O/RuAl(110) (Al–Ru-terminated surface), the most weakly bound atom of an adsorbed layer of 5.3 O atoms/nm² (4 per cell), with the others left on the surface, most stable site
functional: rev-vdW-DF2
maximum host-atom displacement induced by all O atoms in the cell: 0.30 Å
host-lattice strain energy per cell due to all O atoms: 0.74 eV

transition state for O penetration into the Ru(10-11) surface, 1.5 O atoms/nm², between its most stable site up to 2.15 Å deep and that 2.15 to 4.3 Å deep
functional: rev-vdW-DF2
max. host atom displacement: 0.55 Å
energy penalty for host lattice deformation: 2.27 eV